DFT results

[r²SCAN+rVV10] monoclinic P21/c HfO2 co-doped with Sr (6.25%) and Nb (12.5%) on the cation sublattice, stress-free, one quasi-random Hf26Nb4Sr2O64 cell: ⟨Z*⟩ of Nb = 6.05 e, ⟨Z*⟩ of Hf = 5.20 e, ⟨Z*⟩ of Sr = 2.64 e, ⟨Z*⟩ of O = -2.57 e